Computed values

According to r2SCAN, the (001) surface of Sr3MoN4 (space group C2/c) (ending in Sr over N, from the bulk band edges) has an E_vac − E_CBM of 0.79 eV.
According to HSE06, the (110) surface plane of Cu3POSe3 (space group Cm) (terminated by half a plane of Se, with CuSe beneath, from the bulk band edges) has an E_vac − E_CBM of 4.21 eV.
At the r2SCAN level, the (001) surface plane of K3HSe2O8 (space group C2/c) (terminated by half a plane of K, with K and 2 O beneath, from the bulk band edges) shows an E_vac − E_CBM of 1.57 eV.
According to r2SCAN, the (0001) surface plane of SrTi(BO3)2 (space group R-3) (terminated by half a plane of Sr, with BO3 beneath, from the bulk band edges) has an E_vac − E_CBM of 1.33 eV.